Computed values

La2AsF2Cl (P4mm) / GGA-PBE / second-order elastic constant C33 94.35 GPa / second-order elastic constant C44 21.40 GPa
Bi2OTe2 (P4/nmm) / PBE+D3(BJ) / second-order elastic constant C33 64.55 GPa / second-order elastic constant C44 5.79 GPa
In3PSb2 (P3m1) / GGA-PBEsol / second-order elastic constant C33 90.80 GPa / second-order elastic constant C44 20.01 GPa / ν_VRH 0.301 / hardness (Vickers, empirical estimate) 3.342 GPa / polycrystalline longitudinal elastic wave velocity vl 3.773 km/s / shear sound speed (polycrystalline) 2.015 km/s
InTe (P63/mmc) / PBE+D3(BJ) / second-order elastic constant C33 35.35 GPa / second-order elastic constant C44 8.83 GPa / ν_VRH 0.265
CsO3Cl (R3m), on the lattice of RbO3Cl / r²SCAN / second-order elastic constant C33 39.03 GPa / second-order elastic constant C44 15.59 GPa / ν_VRH 0.314 / polycrystalline longitudinal elastic wave velocity vl 3.688 km/s / shear sound speed (polycrystalline) 1.922 km/s / θD from elastic constants 247.5 K
Pd2BaPGe (P4mm) / GGA-PBEsol / second-order elastic constant C33 127.9 GPa / second-order elastic constant C44 52.11 GPa
ScGaN2 (R-3m) / GGA-PBE / second-order elastic constant C33 404.3 GPa / second-order elastic constant C44 73.88 GPa / ν_VRH 0.304 / polycrystalline longitudinal elastic wave velocity vl 7.602 km/s / shear sound speed (polycrystalline) 4.037 km/s / θD from elastic constants 610.5 K
HfSSe (P3m1) / PBE+D3(BJ) / second-order elastic constant C33 43.99 GPa / second-order elastic constant C44 12.73 GPa
NaBiO3 (sodium bismuthate(V)) (R3c), on the lattice of NaNbO3 / GGA-PBEsol / second-order elastic constant C33 192.5 GPa / second-order elastic constant C44 65.94 GPa / ν_VRH 0.338 / polycrystalline longitudinal elastic wave velocity vl 5.481 km/s / shear sound speed (polycrystalline) 2.711 km/s / θD from elastic constants 396.6 K
TiZrN2 (P4/mmm) / GGA-PBEsol (remark: doubtful) / second-order elastic constant C33 598.4 GPa
GeSi11 (R3) / LDA / second-order elastic constant C33 214.4 GPa / second-order elastic constant C44 48.07 GPa
PbBr2 (lead(II) bromide) (P3m1) / rVV10 / second-order elastic constant C33 21.33 GPa / second-order elastic constant C44 8.93 GPa / ν_VRH 0.323